Compound & Space group & Method & Mean interatomic distance between tantalum and its 8 nearest neighbouring atoms [Å] \\
\hline
Ta2Nb3Ge (tantalum niobium germanide) & Cmmm & DFT-r2SCAN & 2.845 \\